Ba4Ni7PtP12 (P-1) was studied in GGA-PBEsol, where its crystal density equals 5.395 g/cm^3, its average distance from each atom to its closest neighbor equals 2.335 Å, its a-axis lattice constant equals 5.433 Å, its length of lattice vector b equals 8.176 Å, its length of lattice vector c equals 11.23 Å and its mean bond length at the Pt site for 4-fold coordination equals 2.390 Å.